First-principles data

formula & space group & theory & volume [Å³/atom] \\
\hline
ordered Si$_{0.5}$Ge$_{0.5}$ & P$\bar{6}$m2 & GFN1-xTB (tight binding) & 23.0 \\
ordered PbS$_{0.4}$Se$_{0.2}$Te$_{0.4}$ & I4mm & optB88-vdW & 32.5 \\